C$_{22}$H$_{28}$I$_{2}$N$_{4}$Ni (space group P$\bar{1}$) / r2SCAN+rVV10 / calculated direct band gap with SOC 2.19 eV